Calculated properties

r2SCAN+rVV10 gives the etch step (*O)3SiF + H2O(g) → (*O)2SiF(OH) + *OH (H2O breaking the Si-O back bond) on a-SiO2 surface, OH coverage 4.1 nm⁻² (initial bond lengths at one Si site: Si–F 1.59 Å, Si–O 1.60, 1.63, 1.63 Å, cell area 1.45 nm²) (remark: one patch of a glass that a learned potential made; one site of one small amorphous model; the reference surface relaxed to a lower form; the surface is metastable, as it has a lower form) a zero-point vibrational energy correction to the barrier from the adsorbed state of -0.04 eV, a ΔZPE of the transition state relative to the separated reactants of 0.06 eV, a zero-point energy contribution to the adsorption energy prior to reaction of 0.1 eV and a ZPE correction to the reaction energy (separated reactants → product) of 0.08 eV.
r2SCAN+rVV10 gives the reaction Cl* + H* → HCl(g) (recombinative desorption) at neighbouring atoms of two dimers in one row (Si-Cl and Si-H) on otherwise H-covered silicon(001)-2×1, strained by −3.0% in-plane (surface cell area 2.22 nm²) (remark: the saddle may be that of another motion) a zero-point energy correction to the activation energy of -0.05 eV.